First-principles data

| Crystal | Space group | Case | Theory | Remark | Surface formation energy [J/m2] |
|---|---|---|---|---|---|
| Ga2Al3 | R-3m | (10-11)-oriented surface, thickness t = 5.0 Å | PBEsol | - | 0.78 |
| HfNbSn | I4/mmm | (001)-oriented surface, thickness t = 15.2 Å | vdW-DF-cx | doubtful: it includes the strain energy of another functional's geometry | 1.38 |
| ZrPtSi2 | Cmcm | (001)-oriented surface, thickness t = 3.9 Å | PBEsol | - | 1.77 |
| NbNi3 | P63/mmc | (10-10)-oriented surface, thickness t = 8.8 Å | LDA | doubtful: it includes the strain energy of another functional's geometry | 2.90 |
| NbW4Mo | C2/m | (100)-oriented surface, thickness t = 3.9 Å | HSE06 | doubtful: it includes the strain energy of another functional's geometry | 3.72 |
| K2AlF6 | P-3m1 | (10-10)-oriented surface, thickness t = 9.7 Å | PBEsol | - | 0.21 |
| Nb2W5 | R-3m | (0001)-oriented surface, thickness t = 19.3 Å | r2SCAN | - | 3.65 |
| Pb4GeTe5 | R-3m | (11-20) surface, 8.9 Å film | r2SCAN | - | 0.23 |
| SnGe7C2 | I-4m2 | (100) surface, 5.6 Å film | HSE06 | doubtful: it includes the strain energy of another functional's geometry | 0.86 |
| Sc2Ir6B | Fm-3m | (111)-oriented surface, thickness t = 4.6 Å | r2SCAN+SOC | - | 2.42 |
| HfMo2N3 | P6322 | (10-10)-oriented surface, thickness t = 8.7 Å | rMS-RPBEl | doubtful: it includes the strain energy of another functional's geometry | 2.30 |
| CdHgS2 | I-42d | (110)-oriented surface, thickness t = 4.1 Å | r2SCAN+SOC | doubtful: it includes the strain energy of another functional's geometry | 0.29 |